Computed values

trigonal Ga1 Ge1 H1 Sr1 (P3m1), -1% isotropic strain within the (10-10) plane / GGA-PBEsol / total energy per atom referenced to zero strain: 1.237 meV/atom / average in-plane stress (tensile positive): -1.082 GPa
orthorhombic Mg1 O3 Zn2 (Imm2), [001] axis strained uniaxially by +2.4% / SevenNet-0 (machine-learned potential) / total energy per atom referenced to zero strain: 1.259 meV/atom / uniaxial stress (+ tensile, − compressive): 1.423 GPa
monoclinic ordered GeS0.2Se0.4Te0.4 (Cm), -4.5% isotropic strain within the (001) plane / PET-OMAD-S (machine-learned potential) / total energy per atom referenced to zero strain: 15.21 meV/atom / average in-plane stress (tensile positive): -1.837 GPa
CsCl-type RuSi, [001] axis strained uniaxially by -3% / RPBE / total energy per atom referenced to zero strain: 16.12 meV/atom / uniaxial stress (+ tensile, − compressive): -13.78 GPa
tetragonal Al2 La1 Lu1 O6 (I-42m), +2.4% isotropic strain within the (100) plane / GGA-PBEsol (remark: doubtful) / total energy per atom referenced to zero strain: 15.25 meV/atom
Sn3Ge3N8 (Pm), -3% biaxial strain in the (001) plane, other dimensions held / PET-OMat-S+D3(BJ) (machine-learned potential) / total energy per atom referenced to zero strain: 21.73 meV/atom / average in-plane stress (tensile positive): -9.161 GPa
orthorhombic O4 Si1 Ti1 (Cmmm), -1.6% isotropic strain within the (010) plane / GGA-PBE / total energy per atom referenced to zero strain: 11.88 meV/atom / average in-plane stress (tensile positive): -12.63 GPa
rhombohedral Mn1 O1 (R-3m), -1.5% isotropic strain within the (0001) plane / rigid-ion Morse (force field) (remark: doubtful) / total energy per atom referenced to zero strain: 4.033 meV/atom / average in-plane stress (tensile positive): -4.030 GPa
orthorhombic ordered AlSe0.5S0.5 (Pmn21), [100] axis strained uniaxially by -0.8% / DFT-LDA (remark: doubtful: it relaxed to a cell whose proportions differ from the given one's by over 8%) / total energy per atom referenced to zero strain: 0.456 meV/atom / uniaxial stress (+ tensile, − compressive): -0.717 GPa
trigonal S1 Se1 Sn1 (P3m1), [1-100] axis strained uniaxially by +2.4% / PBE+D3(BJ) / total energy per atom referenced to zero strain: 4.077 meV/atom / uniaxial stress (+ tensile, − compressive): 2.268 GPa
tetragonal C3 N4 Ti7 (I4mm), +3% isotropic strain within the (001) plane / GFN1-xTB (tight binding) / total energy per atom referenced to zero strain: 22.83 meV/atom / average in-plane stress (tensile positive): 11.41 GPa
monoclinic Ni3 Pd1 Sn4 (Pm), +3% isotropic strain within the (100) plane / GGA-PBEsol (remark: doubtful) / total energy per atom referenced to zero strain: 5.340 meV/atom